Simulation summary

Q: What does r2SCAN + spin-orbit coupling give for Pd2MnGa (I4/mmm)?
A: The orbital moments (spins along c, Mn) is 0.010 μB and the orbital moments (spins along b, Mn) is 0.015 μB.

Task: estimate the GW (G₀W₀@HSE06) result for monoclinic CoAs2 (P21/c).
Answer: theoretical least direct gap 0.57 eV, theoretical band gap with spin-orbit coupling 0.44 eV and theoretical least direct gap with spin-orbit coupling 0.57 eV
Measurements on CoAs2 (P21/c) find a band gap of 0.35 eV (thermal gap, approximate).

Q: What does r2SCAN give for monoclinic Ir2Rh6Mo (C2/m)?
A: The field gradient Vzz (Ir) is -2.38 ×10²¹ V/m² and the field gradient's asymmetry (Ir) is 0.43.

Q: What does HSEsol give for honeycomb IrLi2O3 (remark: in its own antiferromagnetic order)?
A: The net moment is 0.00 μB/atom.

Task: estimate the r2SCAN + spin-orbit coupling result for monoclinic Pt8Fe2Ti (C2/m).
Answer: orbital moments (spins along b, Fe) 0.066 μB, orbital moments (spins along [0.40 0 1], Ti) 0.001 μB and orbital moments (spins along [0.40 0 1], Fe) 0.078 μB

Task: estimate the r2SCAN + spin-orbit coupling result for monoclinic Al2Fe2Y2C (C2/m).
Answer: magnetic anisotropy constant 0.65 MJ/m³ and magnetic anisotropy energy 0.25 meV per magnetic atom

Q: What does r2SCAN + spin-orbit coupling give for orthorhombic AlFeO3 (Pnma)?
A: The orbital moments (spins along b, Fe) is 0.017 μB and the orbital moments (spins along a, Fe) is 0.017 μB.

Task: estimate the r2SCAN with hybrid band edges result for amorphous Si0.2Ti0.8O2 deposited on single-layer MoS2 (remark: a learned potential made the glass; this method failed its lab check).
Answer: electron barrier 0.89 eV

Task: estimate the r2SCAN result for Au-197 Mossbauer data on hexagonal InAuSc4C2 (P-6m2).
Answer: quadrupole splitting (Au) 0.59 mm/s, field gradient Vzz (Au) 5.55 ×10²¹ V/m² and field gradient's asymmetry (Au) 0.00

Task: estimate the r2SCAN result for hexagonal Sn2Al3AuLa3 (P-62m).
Answer: field gradient Vzz (Au) -5.60 ×10²¹ V/m² and field gradient's asymmetry (Au) 0.00

Task: estimate the GW (G₀W₀@r2SCAN) result for Ca2V3O8 (C2/m).
Answer: theoretical least direct gap 1.38 eV and theoretical band gap with spin-orbit coupling 1.21 eV

Q: What does r2SCAN give for orthorhombic ScAuSrS3 (Pnma)?
A: The quadrupole coupling size (Au) is 308 MHz and the highest NQR line (Au) is 154 MHz.